GaN (space group P63mc, No. 186), substitutional Fe on the Ga site at a perfect basal ⟨a⟩ screw dislocation, Burgers vector 1/3⟨11-20⟩, line along ⟨11-20⟩, core structure: shuffle set, in the middle of a six-membered ring, one defect per 12.7 Å of line
functional: r²SCAN
remark: not checked against measurements
transition level above the bulk valence band (+1/0, at the core): 0.35 eV
transition level above the bulk valence band (0/-1, at the core): 1.86 eV

clean W(100) surface after uptake of 7.5 F atoms/nm², cell area 0.80 nm²
functional: r2SCAN+rVV10
remark: r2SCAN+rVV10's magnetism here may be an artefact
mean Bader charge before the modification (surface W bonded to 1 F of the added atoms): -0.11 e
mean Bader charge after the modification (surface W bonded to 1 F of the added atoms): 0.59 e
mean length of the intact back bonds to W before the modification (surface W bonded to 1 F of the added atoms): 2.730 Å
mean length of the intact back bonds to W after the modification (surface W bonded to 1 F of the added atoms): 2.776 Å

normal Al-O bond near the interface of a-Al2O3 on a MoS2 monolayer, 2.1 Å into the amorphous Al2O3 from interface 1, total charge 0, reaction: among the atoms of Al-O + HF, a step that breaks Al-O, Al-O, Al-O and O-H and forms Al-O, Al-O and O-H
functional: r2SCAN+rVV10
remark: one path at one site in one model; a more direct path may be much lower; may include a change elsewhere in the stack; only H's modes are counted; not checked against measurements
zero-point correction to the forward barrier (with hydrogen): -0.044 eV
zero-point correction to the forward barrier (with deuterium): -0.031 eV
zero-point correction to the reverse barrier (with hydrogen): -0.034 eV
zero-point correction to the reverse barrier (with deuterium): -0.024 eV
zero-point correction to the reaction energy (with hydrogen): -0.009 eV
zero-point correction to the reaction energy (with deuterium): -0.007 eV

elementary reaction cyclo[CH(SiH)CHCHCHCH]_ads → cyclo[CH(Si)CHCHCHCH]_ads + H_ads over Ni/Si-terminated NiSi(010) (axis setting b < a < c)
functional: harmonic transition-state theory on rev-vdW-DF2
remark: this method missed its lab check on barriers
log10 of the backward rate constant in s⁻¹ (300 °C, per site at unit coverages): 8.2

a single Cu adatom on Ti(0001)
functional: transition-state theory on RPBE with PBEsol's prefactor
remark: the same calculation in r2SCAN+rVV10 missed its lab check on barriers; only a scale, as the barrier is under 3 kT
rate per path of hopping in the easiest direction (25 °C): 7.4e+11 s⁻¹

H at an O vacancy near the interface of SiO2 with relaxed Si0.25Ge0.75(001), 0.0 Å into the a-SiO2 from interface 1
functional: HISS
remark: one site in one model; a metastable level in HSE06; the same calculation in HSE06 missed its lab check
transition level above valence band of Si0.25Ge0.75 (+1/0): 0.64 eV
transition level above valence band of Si0.25Ge0.75 (0/-1): 0.43 eV

amorphous In-Ga-Zn oxide (In:Ga:Zn = 2:1:2), Zn atom (bonded to 5 O; 3.88 Å from the defect) at an O vacancy with one H 2.9 Å away (charge -1; as H on metal; the missing O was bonded to 2 Ga and 1 Zn; the metals nearest to the vacant site are In at 2.1 Å, In at 2.1 Å, Zn at 2.2 Å, Zn at 3.3 Å and Ga at 3.4 Å)
functional: LAK on r2SCAN geometries
remark: such values missed their lab check; a learned potential made the glass; it may ionize in a larger cell; metals trap two of the electrons, and in HSE06 such forms are almost never as stable as charge +1; includes a lasting rearrangement of the glass
quadrupole coupling C_Q of ⁶⁷Zn: -18.5 MHz

the reaction CH3OH* → CH2OH* + H* on Ru(10-15) precovered with 1.2 dmpd per nm², 1.69 nm² cell, dmpd: 2,4-dimethylpentadienyl
functional: rev-vdW-DF2
remark: this method missed its lab check on clean surfaces' barriers; the clean surface's cell may differ in width
energy of the transition state less that on the clean surface, both relative to the gas: 0.19 eV